First-principles data

[r²SCAN] triclinic GaPS2Se2 (P1): E_f = -0.45 eV atom⁻¹
[GGA-PBEsol] tetragonal Cu5Pt2Rh (I4/mmm): E_f = -0.05 eV atom⁻¹